First-principles data

dissociation of adsorbed CH3CH(CH3)NCH2 into adsorbed CH3CH(CH3)NCH and H on Ni(111) | optB88-vdW//rev-vdW-DF2 (remark: not checked against measurements) | ΔE_rxn (species adsorbed separately): -0.40 eV
Si(111) covered by 1 ML H (one per top Si atom), etch step (*Si)GeH2Cl → *SiCl + GeH2(g) (GeH2 leaving), 1.15 nm² surface cell | HSE06-D3(BJ)//r2SCAN+rVV10 (remark: r2SCAN+rVV10 missed its lab check on desorption) | ΔEr for forming the separated products: 2.07 eV
amorphous SiO2 with 4.1 OH/nm², reaction O-[C6H15Si]* + MoO2Cl2 → O-MoOCl2(O[C6H15Si])* at a full inhibitor layer of butyl(dimethylamino)dimethylsilane (bound by SiMe2(nBu)(NMe2) + H* → SiC6H15* + C2H7N; 2.1 per nm²), less one molecule per cell,, 1.45 nm² supercell | optB88-vdW//r2SCAN+rVV10 (remark: not checked against measurements; one patch of a glass that a learned potential made; the slab has a lower form) | ΔEr for forming the adsorbed products from the non-interacting reactants: -0.62 eV
Ru(CH2CCH2)(ads) → Ru(ads) + CH2CCH2(ads) on Ru(0001) | r2SCAN+rVV10//rev-vdW-DF2 (remark: this method puts whole depositions too far uphill) | ΔE_rxn (species adsorbed separately): -0.03 eV
reaction MoCp(CO)2* → MoCp(CO)* + CO* on Mo(321) | rev-vdW-DF2 (remark: this method puts whole depositions too far uphill) | ΔE_rxn (species adsorbed separately): -0.33 eV
Si0.5Ge0.5(100)-(2×1) surface, each dimer atom capped by one F, etch step (*Si)2GeF2 + F2(g) → (*Si)GeF3 + *SiF (F2 breaking the Ge-Si back bond; once the site has reacted with 1 F2), initial Ge site coordination: 2 F at 1.72/1.77 Å + 2 Si at 2.39/2.40 Å, A_cell = 1.22 nm² | ωB97M-V//r2SCAN+rVV10 (remark: not checked against measurements; one random arrangement of the alloy) | energy of reaction, separated reactants to product: -6.73 eV | best-site reaction energy, ΔEr, with the separated reactants as the zero of energy: -6.98 eV
the reaction AlF* → Al* + F* on Ir(111) | RPBE//rev-vdW-DF2 (remark: this method puts whole depositions too far uphill) | ΔE_rxn (species adsorbed separately): 2.55 eV
AlH(Me-amd)* decomposition to AlH* and Me-amd* over Al/Sc-terminated Al3Sc(111), Me-amd: N,N'-dimethylacetamidinate | r2SCAN+rVV10//rev-vdW-DF2 (remark: this method puts whole depositions too far uphill) | ΔE_rxn (species adsorbed separately): 0.17 eV